Simulation summary

oxygen vacancy near the Al2O3/Al0.25Ga0.75N(0001) interface, 3.6 Å into the amorphous Al2O3 from interface 1, the Ga face, (0001), of Al0.25Ga0.75N against Al2O3, at a site bonded to 3 Al by DFT (r2SCAN) (remark: one site in one model; a metastable level in HSE06; includes a wider rearrangement of the stack; not converged with the cell's size; the same calculation in HSE06 missed its lab check) => transition level above valence band of Al0.25Ga0.75N (+1/0) 2.57 eV